Q: What does r2SCAN give for tetragonal LaAuGa in I4₁md?
A: The ρ is 9.13 g cm⁻³, the cohesive energy is 4.24 eV/atom and the density of states at the Fermi energy is 0.872 per eV per atom.

Q: What does HSE06 give for orthorhombic RbLa₂CuTe₄ in Cmcm?
A: The calculated Eg is 1.37 eV.

Task: estimate the r2SCAN+rVV10 result for tetragonal ScTeCl in P4₂/mmc.
Answer: ρ 3.84 g cm⁻³, ΔE vs. competing phases 46 meV atom⁻¹ and cohesive energy 4.55 eV/atom

Task: estimate the DD-r2SCANH with spin-orbit coupling result for monoclinic Tl₂MoO₄ in C2.
Answer: calculated Eg 4.49 eV